Task: estimate the PBEsol result for Si: the Si(001) surface with 3 O and 1 H added, structure f90dfb.
Answer: energy from the start 0.32 eV

Q: What does r²SCAN give for HfO2: the (−111) surface of monoclinic HfO2 with 2 F and 1 H added, structure a11802?
A: The energy from the start is -0.50 eV.